Task: estimate the PET-OMAD-S (machine-learned potential) result for Ni2HfSi2 in I4/mmm (+2% (001) biaxial strain, out-of-plane dimension fixed).
Answer: energy relative to the unstrained structure 11.15 meV per atom and half-trace of the in-plane stress tensor (compression negative) 6.437 GPa